Computed values

beta-silicon nitride, substitutional Li impurity at the Si site, in the q = -3 charge state by PBEsol (partly with r²SCAN force constants) + T-matrix (remark: not checked against measurements; the defect's scattering is probably a little low; a charged defect's resonance can depend on the cell's size; this method makes the pure crystal's conductivity far too high) → lowest resonant phonon-scattering frequency (sharp or broad, from the scattering phase shifts) 5.1 THz
wurtzite zinc oxide, H interstitial defect, in the q = +1 charge state by HSE06 (partly with r²SCAN force constants) + T-matrix (remark: not checked against measurements; the defect's scattering is probably a little low; a charged defect's resonance can depend on the cell's size; rough, as an atom is too loosely held to be harmonic) → lowest resonant phonon-scattering frequency (sharp or broad, from the scattering phase shifts) 1.8 THz
wurtzite AlN (P63mc), V on Al's site, neutral, 2 unpaired electrons by r²SCAN + T-matrix (remark: not checked against measurements; leaves out scattering by the defect's spin or reorientation) → lowest resonant phonon-scattering frequency (sharp or broad, from the scattering phase shifts) 4.8 THz
tetragonal rutile tin dioxide, substitutional Co impurity at the Sn site, electrically neutral, paramagnetic with 1 unpaired e⁻ by PBEsol (partly with r²SCAN force constants) + T-matrix (remark: not checked against measurements; leaves out scattering by the defect's spin or reorientation; sensitive to a small gap between the defect's levels) → lowest resonant phonon-scattering frequency (sharp or broad, from the scattering phase shifts) 4.2 THz
β-Ga2O3 (C2/m), Au on Ga's site, octahedral Ga site, charge +2 by PBEsol (partly with r²SCAN force constants) + T-matrix (remark: not checked against measurements; the defect's scattering is probably a little low; a charged defect's resonance can depend on the cell's size) → lowest resonant phonon-scattering frequency (sharp or broad, from the scattering phase shifts) 5.2 THz
4H-SiC (P63mc), Mn on Si's site, 4H polytype, quasi-cubic (k) Si site, charge -2, 5 unpaired electrons by PBEsol (partly with r²SCAN force constants) + T-matrix (remark: not checked against measurements; the defect's scattering is probably a little low; a charged defect's resonance can depend on the cell's size; leaves out scattering by the defect's spin or reorientation) → lowest resonant phonon-scattering frequency (sharp or broad, from the scattering phase shifts) 5.4 THz
zinc-blende Ge₀.₅Si₀.₅, substitutional Au impurity at the Si site, modeled as ordered, charge state q = +1 by HSE06 (partly with r²SCAN force constants) + T-matrix (remark: not checked against measurements; rough, as its electronic state depends on the k-points; the real, disordered material conducts heat much less well; rough, as an atom is too loosely held to be harmonic; the force constants are rough) → lowest resonant phonon-scattering frequency (sharp or broad, from the scattering phase shifts) 0.79 THz
diamond (carbon), F interstitial defect, in the q = +1 charge state by PBEsol (partly with r²SCAN force constants) + T-matrix (remark: not checked against measurements; from a small supercell, whose images affect the defect strongly; rough, as an atom is too loosely held to be harmonic) → lowest resonant phonon-scattering frequency (sharp or broad, from the scattering phase shifts) 2.5 THz
diamond-cubic germanium, substitutional Pd impurity, charge state q = 0 by r²SCAN + T-matrix (remark: not checked against measurements; the change in the bonds probably reaches beyond the atoms calculated; rough, as its electronic state depends on the k-points; rough, as an atom is too loosely held to be harmonic; rough, as its distortion may be an artifact of one k-point) → lowest resonant phonon-scattering frequency (sharp or broad, from the scattering phase shifts) 0.70 THz
zinc-blende InAs (F-43m), Mg on In's site, charge -1 by PBEsol (partly with r²SCAN force constants) + T-matrix (remark: not checked against measurements; the defect's scattering is probably a little low; a charged defect's resonance can depend on the cell's size; the change in the bonds probably reaches beyond the atoms calculated; the host's gap nearly or wholly closes in this functional) → lowest resonant phonon-scattering frequency (sharp or broad, from the scattering phase shifts) 2.2 THz
zinc-blende ZnSe, substitutional Ge impurity at the Zn site, charge state q = 0 by PBEsol (partly with r²SCAN force constants) + T-matrix (remark: not checked against measurements; from a small supercell, whose images affect the defect strongly) → lowest resonant phonon-scattering frequency (sharp or broad, from the scattering phase shifts) 1.1 THz
baddeleyite (zirconia), O vacancy, O site with CN = 3, net defect charge +2 e by r²SCAN + T-matrix (remark: not checked against measurements; the defect's scattering is probably a little low; a charged defect's resonance can depend on the cell's size; the host's anharmonic force constants fit less well than usual; a lower structure may have been missed; this charge state may not be the stable one) → lowest resonant phonon-scattering frequency (sharp or broad, from the scattering phase shifts) 8.2 THz
cubic boron nitride (F4̄3m), substitutional Cu impurity at the B site, in the q = -2 charge state by PBEsol (partly with r²SCAN force constants) + T-matrix (remark: not checked against measurements; the defect's scattering is probably a little low; a charged defect's resonance can depend on the cell's size; from a small supercell, whose images affect the defect strongly) → lowest resonant phonon-scattering frequency (sharp or broad, from the scattering phase shifts) 6.4 THz
rhombohedral indium gallium zinc oxide (R3m), substitutional W impurity at the In site, modeled as ordered, net defect charge +2 e, total spin 1/2 by HSE06 (partly with r²SCAN force constants) + T-matrix (remark: not checked against measurements; the defect's scattering is probably a little low; a charged defect's resonance can depend on the cell's size; leaves out scattering by the defect's spin or reorientation; the change in the bonds probably reaches beyond the atoms calculated; the real, disordered material conducts heat much less well) → lowest resonant phonon-scattering frequency (sharp or broad, from the scattering phase shifts) 2.2 THz
zinc-blende gallium arsenide (F4̄3m), substitutional N impurity at the As site, charge state q = 0 by r²SCAN + T-matrix (remark: not checked against measurements) → lowest resonant phonon-scattering frequency (sharp or broad, from the scattering phase shifts) 3.5 THz
alpha-Al2O3 (R-3c), interstitial As, charge +3 by HSE06 (partly with r²SCAN force constants) + T-matrix (remark: not checked against measurements; the defect's scattering is probably a little low; a charged defect's resonance can depend on the cell's size) → lowest resonant phonon-scattering frequency (sharp or broad, from the scattering phase shifts) 5.2 THz
bromellite (beryllium oxide), substitutional As impurity at the O site, electrically neutral, paramagnetic with 1 unpaired e⁻ by r²SCAN + T-matrix (remark: not checked against measurements; leaves out scattering by the defect's spin or reorientation) → lowest resonant phonon-scattering frequency (sharp or broad, from the scattering phase shifts) 4.5 THz
rock-salt magnesium oxide, substitutional Sr impurity at the Mg site, charge state q = 0 by PBEsol (partly with r²SCAN force constants) + T-matrix (remark: not checked against measurements) → lowest resonant phonon-scattering frequency (sharp or broad, from the scattering phase shifts) 5.0 THz
cubic gallium phosphide, substitutional Cl impurity at the P site, neutral charge state, relaxed off-site Cl configuration by r²SCAN + T-matrix (remark: not checked against measurements; rough, as an atom is too loosely held to be harmonic) → lowest resonant phonon-scattering frequency (sharp or broad, from the scattering phase shifts) 1.6 THz
bixbyite indium oxide, substitutional Zn impurity at the In site, C2-symmetric In site, charge +3, 2 unpaired electrons by HSE06 (partly with r²SCAN force constants) + T-matrix (remark: not checked against measurements; the defect's scattering is probably a little low; a charged defect's resonance can depend on the cell's size; leaves out scattering by the defect's spin or reorientation; rough, as an atom is too loosely held to be harmonic) → lowest resonant phonon-scattering frequency (sharp or broad, from the scattering phase shifts) 1.7 THz